Simulation summary

monoclinic strontium iron niobate (Sr2FeNbO6) [C2/m, No. 12] by SOGGA (remark: not the ground state) => ΔH_f -2.58 eV per atom
NiAs-type titanium monotelluride by HSE06 hybrid DFT (remark: doubtful: it includes the strain energy of another functional's geometry) => ΔH_f -0.67 eV per atom
monoclinic CoIrGe2 [P21, No. 4] by rSCAN (remark: doubtful: it includes the strain energy of another functional's geometry) => ΔH_f -0.11 eV per atom
orthorhombic AgIrRh4Ni2Al8 [Imm2, No. 44] by r2SCAN meta-GGA => ΔH_f -0.84 eV per atom
rhombohedral CdAl4P4Te [R3m, No. 160] by DFT (PBEsol) => ΔH_f -0.45 eV per atom
rhombohedral Ti2InN [R3m, No. 160] by MACE-MPA-0 (machine-learned potential) => ΔH_f -1.10 eV per atom
trigonal TiTa3Si2C6 [P3m1, No. 156] by DFT (PBEsol) => ΔH_f 0.02 eV per atom
orthorhombic Ir3Rh3Pt2Al8 [Fmm2, No. 42], Fmm2 ordered phase, 71% dissimilar pairs by PET-MAD-S 1.6 (machine-learned potential) (remark: doubtful: it relaxed to a cell whose proportions differ from the given one's by over 8%) => ΔH_f -1.08 eV per atom
cubic Lu2NO [Fd-3m, No. 227] by SevenNet-l3i5 (machine-learned potential) => ΔH_f -2.46 eV per atom
cubic GeZrO3 [Pm-3m, No. 221] by RPA@r2SCAN => ΔH_f -2.12 eV per atom
trigonal Pt2AgCu2In [P3m1, No. 156] by DFT (PBEsol) => ΔH_f -0.11 eV per atom
tetragonal TiTaNiAl5 [P4/mmm, No. 123] by TM (remark: doubtful: it includes the strain energy of another functional's geometry) => ΔH_f -0.26 eV per atom
orthorhombic Pb2Sn2STe3 [Pmmm, No. 47] by rSCAN (remark: doubtful: it includes the strain energy of another functional's geometry) => ΔH_f -0.37 eV per atom
rhombohedral GdPtAl4Ge2 [R-3m, No. 166] by r2SCAN meta-GGA => ΔH_f -0.74 eV per atom
cubic perovskite AgZnF3 by SCAN => ΔH_f -1.97 eV per atom
monoclinic Y3Al3Ta2O14 [C2, No. 5] by MACE-MPA-0 (machine-learned potential) => ΔH_f -3.25 eV per atom
AgCu3 [Pmmn] by MS-B86bl (remark: doubtful: it includes the strain energy of another functional's geometry) => ΔH_f 0.05 eV per atom
HfZr7C4P [R3m] by MACE-MPA-0 (machine-learned potential) => ΔH_f -0.78 eV per atom
orthorhombic Zr8Pt4Zn3Hg [Immm, No. 71] by MACE-MPA-0 (machine-learned potential) => ΔH_f -0.55 eV per atom
tetragonal Ti4TaSi5 [P4/mmm, No. 123] by RPA@r2SCAN => ΔH_f -0.34 eV per atom
monoclinic Ag2HgSiSeTe3 [Cm, No. 8], Cm ordered phase, 50% dissimilar pairs by DFT (PBEsol) => ΔH_f -0.04 eV per atom
cubic TiRuRhIn [F-43m, No. 216] by DFT (PBEsol) => ΔH_f -0.57 eV per atom
cubic TiTa2Mo [Fm-3m, No. 225] by DFT (PBEsol) => ΔH_f -0.05 eV per atom
tetragonal Li4ZrS4 [I-42m, No. 121] by DFT (PBEsol) => ΔH_f -1.33 eV per atom